Q: What does PBEsol on r²SCAN geometries give for an extra Li atom in densified amorphous SiO2 (Fermi level at mid-gap) (remark: not checked against measurements; the glass is a bond-switching model)?
A: The most stable charge state is 1 e.

Q: What does LAK give for rock salt yttrium bismuthide (geometry optimized at the r²SCAN level) (remark: without dispersion, so weakly bound layers or chains may lie too far apart)?
A: The product ρλ of resistivity and mean free path (constant mean free path) is 67.5 ×10⁻¹⁶ Ω m².

Task: estimate the transition-state theory on HSE06-D3(BJ)//r²SCAN+rVV10 result for MoO2Cl2 adsorbed on a full inhibitor layer of CF3COOH (bound by CF3COOH + NH2* → C2O2F3* + NH3; 3.4 per nm²), less one molecule per cell, on amorphous Si3N4 with 4.3 NH2 and 4.3 NH per nm² (1.16 nm² cell, gas at 10 Pa) (remark: not checked against measurements; one patch of a glass that a learned potential made; the slab has a lower form; with estimated vibrations).
Answer: log10 of the equilibrium fractional coverage by the intact molecule, ignoring reactions (400 °C) -6.1

Task: estimate the r²SCAN+rVV10 result for a C atom (in C10H24MoN3; bonded to 3 H and C; one of 6 alike) of the adsorbed product of the step O-H* + Mo(NtBu)2(NMe2)2 → O-Mo(NtBu)2(NMe2)* + HNMe2 on hydroxylated α-Al₂O₃(0001) surface with 15.3 bridging OH groups per nm² (areal coverage of 0.73 per square nanometer) (remark: the product may have lower forms).
Answer: bond length C-H 1.09 Å, bond length C-C 1.53 Å and height above the adsorbate-free surface's top heavy atom 3.1 Å

Q: What does transition-state theory on r²SCAN+rVV10 give for MoCl5 adsorbed on a full inhibitor layer of HCOOH (bound by HCOOH + OH* → CHO2* + H2O; 4.1 per nm²) on amorphous SiO₂ with 4.1 OH/nm² (1.45 nm² periodic slab, gas held at 10 Pa) (remark: not checked against measurements; one patch of a glass that a learned potential made; the slab has a lower form; with estimated vibrations)?
A: The log10 of the equilibrium fractional coverage by the intact molecule, ignoring reactions (400 °C) is -6.8.

Q: What does r²SCAN + T-matrix and Boltzmann transport give for Al on C's site in 4H-SiC (P63mc) (4H polytype, hexagonal (h) C site, charge +1, 2 unpaired electrons, no free-carrier scattering, 1e20 defects/cm³, averaged over directions) (remark: this method missed its lab check on dopants that give free carriers; the defect's scattering is probably a little low; leaves out scattering by the defect's spin or reorientation)?
A: The lattice thermal conductivity at 300 K (free paths limited by boundaries to 20 nm) is 21.9 W/(m K), the lattice thermal conductivity at 300 K (free paths limited by boundaries to 100 nm) is 42.2 W/(m K) and the lattice thermal conductivity at 300 K (free paths limited by boundaries to 1000 nm) is 71.8 W/(m K).

Task: estimate the r²SCAN+rVV10 result for polar orthorhombic (Pca21) ZrO2 with Mn on 9.38% of the cation sites and compensating vacancies on 4.69% of the O sites (stress-free, one quasi-random Zr29Mn3O61 cell) (remark: a more distorted form of the stress-free polar phase is lower).
Answer: volume per cation site 33.79 Å³, mean polar displacement of the anions from their fluorite sites 0.229 Å and net spin moment of the cell (from a start with parallel spins) 15 μB

Task: estimate the ωB97M-V//ωB97X-D3(BJ) result for the gas-phase dissociation GeCl4(PMe3)⁺ (in loosely held pieces) → GeCl3(PMe3)⁺ + Cl (remark: not checked against measurements).
Answer: dissociation energy at 0 K 1.54 eV

Q: What does ωB97M-V//ωB97X-D3(BJ) give for gaseous WH2F3 (name: trifluorodihydridotungsten) (remark: not checked against measurements; a ground state's spin is unsure; spin-contaminated)?
A: The adiabatic electron affinity is 2.23 eV and the anion vertical detachment energy is 2.57 eV.

Q: What does BEEF-vdW on rev-vdW-DF2 geometries give for an ordered monolayer of the phosphonic acid C10H6F17O3P (R-PO(OH)2 → RPO3H* + H*, R = 1H,1H,2H,2H-perfluorodecyl, H* on a surface anion) on clean TiO₂ anatase (101) (3.45 molecules/nm², 2 per cell) (remark: this kind of calculation missed its lab check; such changes were mostly too negative)?
A: The change in work function on coating (the step in the vacuum level, with no band bending) is 0.48 eV.

Q: What does LAK + Landauer transport give for the hcp Ru(0001) / 7 H atoms per nm² / hcp Ru(0001) junction (listed from the bottom up, close-packed rows parallel) (remark: the same calculation in r2SCAN missed its lab check on sharp joins of pure metals; an idealized interface)?
A: The specific resistance is 0.0755 fΩ m², the mean electron reflection probability is 11.3 % and the Landauer conductance per area is 1.500 ×10¹⁵ S/m².

Task: estimate the DFT-r2SCAN result for interstitial O in amorphous In-Ga-Zn oxide (In:Ga:Zn = 4:1:1) (at a site where it rests at charge 0 as a peroxide ion, with O bonded to In at 2.21 Å, In at 2.24 Å, and O bonded to In at 2.16 Å, In at 2.19 Å, In at 2.36 Å) (remark: a learned potential made the glass; not checked against measurements, and a related check on crystals missed; a single hole may be bound too weakly; one site in one model; includes a lasting rearrangement of the glass).
Answer: effective correlation energy U -0.32 eV

Task: estimate the RPBE ΔSCF on r²SCAN+rVV10 geometries result for a surface Ru atom (bonded to H, 6 Al and 4 Ru, and to C of the adsorbate; 0.2 Å above the adsorbate-free surface's top heavy atom; one of 2 alike) beside reacted CoCp2 (split into C10H8Co (on Ru) and 2 × H (on Ru)) on clean (110)-oriented RuAl surface (areal coverage of 1.00 per square nanometer) (remark: its lab check passed, but had no case like this; its calibration, in a metal, may not carry over; other products may be lower).
Answer: core-level Ru 3d5/2 binding energy (from the Fermi level, calibrated to one measured line) 279.13 eV

Q: What does r²SCAN+rVV10 give for a slab model of the orthorhombic Pca21 Hf₀.₅Zr₀.₅O₂ (011) surface (free-standing, 8 cation layers) (polar axis: c, ordering: alternate Hf and Zr planes, cell area: 37 Å², adsorbed per face: 3 H₂O/cell, positive-to-negative face transfer: 1 H⁺/cell) (remark: not checked against measurements)?
A: The mean bond length of H2O bound to 1 cation (at the polarization's negative face) is 2.42 Å and the mean Bader charge of H2O bound to 1 cation (at the polarization's negative face) is 0.00 e.

Q: What does rev-vdW-DF2 give for the elementary step SiH₃* → SiH₂* + H* at the Si/Ti-terminated (0001) surface of Ti₅Si₃ (remark: not checked against measurements; the program warned about an electronic state)?
A: The reaction energy (each species adsorbed separately) is -0.65 eV.

Q: What does r²SCAN-D4//ωB97X-D3(BJ) give for an intermediate of the gas-phase ligand exchange HfCl4 + Al(N(CH3)2)3 → Hf(N(CH3)2)Cl3 + Al(N(CH3)2)2Cl (spin singlet, original and newly formed bonds coexisting) (remark: not checked against measurements)?
A: The enthalpy at 298 K relative to the separated reactants is -178.3 kJ/mol.

Task: estimate the harmonic transition-state theory on rev-vdW-DF2 result for the reaction Mo(N(CH3)2)(NH2)* → Mo(N(CH3)2)* + NH2* on Mo/N-terminated β-Mo2N(001) (remark: this method missed its lab check on barriers).
Answer: log10 of the forward rate constant in s⁻¹ (200 °C) 1.7, log10 of the forward rate constant in s⁻¹ (300 °C) 3.7, log10 of the forward rate constant in s⁻¹ (400 °C) 5.1 and log10 of the backward rate constant in s⁻¹ (300 °C, per site at unit coverages) 11.4

Q: What does DFT-HSE06 give for a vacant N site near the interface of Si₃N₄ on both polar faces of Al₀.₂₅Ga₀.₇₅N (interface 2: N-polar Al₀.₂₅Ga₀.₇₅N(0001̄) against Si₃N₄, site 3.3 Å into Al₀.₂₅Ga₀.₇₅N with 1 Al and 3 Ga neighbours) (remark: one site in one model; this method missed its lab check)?
A: The effective correlation energy U (charge +1) is 2.42 eV and the effective correlation energy U (charge 0) is -0.70 eV.

Q: What does B3LYP-D4/C-PCM with 12 explicit outer waters give for aqueous [Ru(NH3)2(OH)(H2O)3]⁺ (octahedral, singlet)?
A: The mean bond length from Ru to ammonia is 2.111 Å, the mean bond length from Ru to hydroxide is 2.130 Å, the mean bond length from Ru to water is 2.211 Å, the number of hydrogen bonds donated to the outer waters is 10 and the number of hydrogen bonds accepted from the outer waters is 5.

Q: What does a mean-field microkinetic model on r²SCAN+rVV10//rev-vdW-DF2 (worse than guessing on published processes) give for thermal ALD of NbSi2 on Si-terminated NbSi2(10-12) from NbH3Cp2, then SiHCl3, then H2 (doses: 10 Pa for 2 s then 100 Pa for 10 s then 100 Pa for 10 s, with 5 s purges) (remark: this model missed its lab check; the model has no sink for the precursor's carbon, so any that stays limits growth; saturation is unsure, as dense layers rebuild the surface; no growth of NbSi2; that may be false, as this functional puts deposition too far uphill)?
A: The net Nb growth per cycle (200 °C) is 0.00 atoms/nm² and the net Si growth per cycle (200 °C) is 0.00 atoms/nm².

Q: What does scalar-relativistic r²SCAN give for an isolated pair of neutral Sn and Ba atoms (lowest electronic state found, spin-unrestricted)?
A: The net number of unpaired spins (0.9 Å apart) is 4, the net number of unpaired spins (1 Å apart) is 0.00, the net number of unpaired spins (1.1 Å apart) is 0.00, the net number of unpaired spins (1.2 Å apart) is 0.00, the net number of unpaired spins (1.3 Å apart) is 0.00 and the net number of unpaired spins (1.4 Å apart) is 0.00.

Q: What does DFT-r2SCAN give for amorphous indium zinc oxide (1:1 In:Zn) with one O replaced by N (oxygen position formerly bound to one zinc (1.97 Å) and three indium atoms (2.17, 2.17, 2.22 Å)) (remark: a learned potential made the glass; not checked against measurements, and a related check on crystals missed; a single hole may be bound too weakly; one site in one model; in a larger cell the conduction band may take its electrons)?
A: The effective correlation energy U is 0.19 eV.

Q: What does r²SCAN ΔSCF on r²SCAN+rVV10 geometries give for a surface Zn atom (bonded to 4 O; 2.5 Å below the adsorbate-free surface's top heavy atom) beside the adsorbed product of the step O-AlMe2* + H2O → O-AlMe(OH)* + CH4 (earlier: AlMe3 monomer binds at O-H and loses Me as CH4) on amorphous InGaZnO₄ with 6.9 OH groups/nm² (areal coverage of 0.86 per square nanometer) (remark: its lab check passed, but had no case like this; one small patch, and a learned potential made the glass; the surface is metastable, as it has a lower form; the product may have lower forms)?
A: The core-level Zn 2p3/2 binding-energy shift (relative to the substrate's own line) is 0.13 eV, the initial-state part of the Zn 2p3/2 shift (relative to the substrate's own line) is -0.08 eV and the final-state (screening) part of the Zn 2p3/2 shift (relative to the substrate's own line) is 0.21 eV.

Q: What does rev-vdW-DF2 give for COH on O/Rh(111) at an O precoverage of 6.0 atoms/nm² (periodic surface cell of 1.01 square nanometres)?
A: The net Bader charge on the adsorbate is -0.08 e, the work function change on adsorption is -0.44 eV and the highest harmonic wavenumber of the adsorbate is 3530 cm-1.